With scalar-relativistic MP2, we obtain for an isolated pair of neutral Ge and Sn atoms (lowest electronic state found, relative to the separate atoms) (remark: not checked against measurements) a V(r = 0.8 Å) of 470.8 eV, a V(r = 0.9 Å) of 286.2 eV, a V(r = 1 Å) of 174.0 eV, a V(r = 1.1 Å) of 107.2 eV, a V(r = 1.2 Å) of 67.11 eV and a V(r = 1.3 Å) of 42.40 eV.
Calculations on an isolated neutral Zr–Cs atom pair (lowest state found, E(AB) − E(A) − E(B)) with scalar-relativistic ωB97M-V (remark: not checked against measurements) yield a V(r = 0.35 Å) of 8449.1 eV, a V(r = 0.4 Å) of 5801.8 eV, a V(r = 0.45 Å) of 4170.0 eV, a V(r = 0.5 Å) of 3103.2 eV, a V(r = 0.6 Å) of 1792.2 eV and a V(r = 0.7 Å) of 1049.2 eV.
With scalar-relativistic PBE0, we obtain for an isolated pair of neutral O and F atoms (lowest electronic state found, relative to the separate atoms) (remark: not checked against measurements) a V(r = 0.3 Å) of 769.8 eV, a V(r = 0.35 Å) of 534.0 eV, a V(r = 0.4 Å) of 373.7 eV, a V(r = 0.45 Å) of 263.8 eV, a V(r = 0.5 Å) of 186.7 eV and a V(r = 0.6 Å) of 94.27 eV.
Calculations on an isolated neutral F–Si atom pair (lowest state found, E(AB) − E(A) − E(B)) with scalar-relativistic MP2 (remark: not checked against measurements) yield a V(r = 0.8 Å) of 73.32 eV, a V(r = 0.9 Å) of 38.04 eV, a V(r = 1 Å) of 17.75 eV, a V(r = 1.1 Å) of 6.269 eV, a V(r = 1.2 Å) of -0.122 eV and a V(r = 1.3 Å) of -3.572 eV.
With scalar-relativistic LDA, we obtain for an isolated neutral Sc–Au atom pair (lowest state found, E(AB) − E(A) − E(B)) (remark: not checked against measurements) a V(r = 0.7 Å) of 700.6 eV, a V(r = 0.8 Å) of 408.5 eV, a V(r = 0.9 Å) of 245.8 eV, a V(r = 1 Å) of 151.6 eV, a V(r = 1.1 Å) of 94.66 eV and a V(r = 1.2 Å) of 59.24 eV.
Calculations on an isolated neutral Ar–Br atom pair (lowest state found, E(AB) − E(A) − E(B)) with scalar-relativistic LDA (remark: not checked against measurements) yield a V(r = 0.5 Å) of 1206.8 eV, a V(r = 0.6 Å) of 676.2 eV, a V(r = 0.7 Å) of 415.9 eV, a V(r = 0.8 Å) of 271.8 eV, a V(r = 0.9 Å) of 181.7 eV and a V(r = 1 Å) of 121.4 eV.
Calculations on an isolated neutral S–Se atom pair (lowest state found, E(AB) − E(A) − E(B)) with scalar-relativistic CCSD(T) (remark: not checked against measurements) yield a V(r = 0.9 Å) of 145.7 eV, a V(r = 1 Å) of 96.47 eV, a V(r = 1.1 Å) of 62.70 eV, a V(r = 1.2 Å) of 39.27 eV, a V(r = 1.3 Å) of 23.31 eV and a V(r = 1.4 Å) of 12.71 eV.
Calculations on an isolated neutral F–Sr atom pair (lowest state found, E(AB) − E(A) − E(B)) with scalar-relativistic r2SCAN (remark: not checked against measurements) yield a V(r = 1 Å) of 49.48 eV, a V(r = 1.1 Å) of 29.77 eV, a V(r = 1.2 Å) of 17.49 eV, a V(r = 1.3 Å) of 9.378 eV, a V(r = 1.4 Å) of 3.835 eV and a V(r = 1.5 Å) of 0.044 eV.
Calculations on an isolated neutral Pd–Os atom pair (lowest state found, E(AB) − E(A) − E(B)) with scalar-relativistic MP2 (remark: not checked against measurements) yield a V(r = 0.4 Å) of 7853.5 eV and a V(r = 1 Å) of 248.4 eV.
With scalar-relativistic r2SCAN, we obtain for an isolated neutral Ag–Hg atom pair (lowest state found, E(AB) − E(A) − E(B)) (remark: not checked against measurements) a V(r = 0.4 Å) of 8322.5 eV, a V(r = 0.45 Å) of 5801.5 eV, a V(r = 0.5 Å) of 4173.3 eV, a V(r = 0.6 Å) of 2318.0 eV, a V(r = 0.7 Å) of 1337.9 eV and a V(r = 0.8 Å) of 790.8 eV.
Calculations on an isolated neutral P–Pb atom pair (lowest state found, E(AB) − E(A) − E(B)) with scalar-relativistic Hartree-Fock (remark: not checked against measurements) yield a V(r = 0.7 Å) of 620.3 eV, a V(r = 0.8 Å) of 379.5 eV and a V(r = 0.9 Å) of 235.5 eV.
With scalar-relativistic ωB97M-V, we obtain for an isolated pair of neutral Si and Cd atoms (lowest electronic state found, relative to the separate atoms) (remark: not checked against measurements) a V(r = 0.5 Å) of 1253.3 eV, a V(r = 0.6 Å) of 723.1 eV, a V(r = 0.7 Å) of 446.3 eV, a V(r = 0.8 Å) of 281.6 eV, a V(r = 0.9 Å) of 173.0 eV and a V(r = 1 Å) of 107.6 eV.
Calculations on an isolated pair of neutral Ti and Sr atoms (lowest electronic state found, relative to the separate atoms) with scalar-relativistic r2SCAN (remark: not checked against measurements) yield a V(r = 0.6 Å) of 836.1 eV, a V(r = 0.7 Å) of 511.6 eV and a V(r = 0.8 Å) of 319.1 eV.
With scalar-relativistic CCSD(T), we obtain for an isolated neutral Sc–Rb atom pair (lowest state found, E(AB) − E(A) − E(B)) (remark: not checked against measurements) a V(r = 0.9 Å) of 209.6 eV, a V(r = 1 Å) of 138.6 eV, a V(r = 1.1 Å) of 94.92 eV, a V(r = 1.2 Å) of 65.90 eV, a V(r = 1.3 Å) of 46.23 eV and a V(r = 1.4 Å) of 32.77 eV.
With scalar-relativistic PBE0, we obtain for an isolated neutral Sn–Pt atom pair (lowest state found, E(AB) − E(A) − E(B)) (remark: not checked against measurements; lacks spin-orbit coupling, which matters here) a V(r = 1.8 Å) of 4.089 eV, a V(r = 2 Å) of -1.758 eV and a V(r = 2.2 Å) of -3.731 eV.
With scalar-relativistic Hartree-Fock, we obtain for an isolated neutral Ba–Pb atom pair (lowest state found, E(AB) − E(A) − E(B)) (remark: not checked against measurements) a V(r = 0.9 Å) of 625.7 eV, a V(r = 1 Å) of 401.7 eV and a V(r = 1.1 Å) of 262.7 eV.
Calculations on an isolated neutral Sb–W atom pair (lowest state found, E(AB) − E(A) − E(B)) with scalar-relativistic Hartree-Fock (remark: not checked against measurements) yield a V(r = 0.9 Å) of 465.2 eV and a V(r = 1 Å) of 298.0 eV.
With scalar-relativistic LDA, we obtain for an isolated neutral S–Rb atom pair (lowest state found, E(AB) − E(A) − E(B)) (remark: not checked against measurements) a V(r = 0.5 Å) of 1169.8 eV, a V(r = 0.6 Å) of 658.5 eV, a V(r = 0.7 Å) of 405.7 eV, a V(r = 0.8 Å) of 266.4 eV, a V(r = 0.9 Å) of 178.5 eV and a V(r = 1 Å) of 119.0 eV.
With scalar-relativistic CCSD(T), we obtain for an isolated neutral Al–Tc atom pair (lowest state found, E(AB) − E(A) − E(B)) (remark: not checked against measurements) a V(r = 0.25 Å) of 6294.5 eV, a V(r = 0.3 Å) of 4109.3 eV, a V(r = 0.35 Å) of 2839.0 eV, a V(r = 0.4 Å) of 2045.2 eV, a V(r = 0.45 Å) of 1484.6 eV and a V(r = 0.5 Å) of 1079.8 eV.
With scalar-relativistic r2SCAN, we obtain for an isolated neutral N–Re atom pair (lowest state found, E(AB) − E(A) − E(B)) (remark: not checked against measurements; lacks spin-orbit coupling, which matters here) a V(r = 1.4 Å) of -2.897 eV and a V(r = 1.5 Å) of -4.829 eV.
Calculations on an isolated neutral H–W atom pair (lowest state found, E(AB) − E(A) − E(B)) with scalar-relativistic MP2 (remark: not checked against measurements) yield a V(r = 0.3 Å) of 496.4 eV, a V(r = 0.35 Å) of 340.6 eV and a V(r = 0.4 Å) of 241.9 eV.
With scalar-relativistic PBE0, we obtain for an isolated neutral Fe–Hg atom pair (lowest state found, E(AB) − E(A) − E(B)) (remark: not checked against measurements) a V(r = 0.8 Å) of 446.7 eV, a V(r = 0.9 Å) of 272.2 eV, a V(r = 1 Å) of 172.7 eV, a V(r = 1.1 Å) of 112.1 eV, a V(r = 1.2 Å) of 73.99 eV and a V(r = 1.3 Å) of 49.63 eV.
Calculations on an isolated neutral Ga–Xe atom pair (lowest state found, E(AB) − E(A) − E(B)) with scalar-relativistic r2SCAN (remark: not checked against measurements) yield a V(r = 0.7 Å) of 801.4 eV, a V(r = 0.8 Å) of 487.8 eV, a V(r = 0.9 Å) of 299.6 eV, a V(r = 1 Å) of 189.2 eV, a V(r = 1.1 Å) of 123.7 eV and a V(r = 1.2 Å) of 83.36 eV.
Calculations on an isolated neutral Nb–Hg atom pair (lowest state found, E(AB) − E(A) − E(B)) with scalar-relativistic ωB97M-V (remark: not checked against measurements) yield a V(r = 1.4 Å) of 49.94 eV, a V(r = 1.5 Å) of 33.80 eV, a V(r = 1.6 Å) of 22.98 eV, a V(r = 1.8 Å) of 10.54 eV, a V(r = 2 Å) of 4.588 eV and a V(r = 2.2 Å) of 1.755 eV.